According to r²SCAN, W self-diffusion in bulk W (remark: this method missed its lab check) has an energy required to form a W vacancy of 3.56 eV and a W self-interstitial formation energy of 11.02 eV.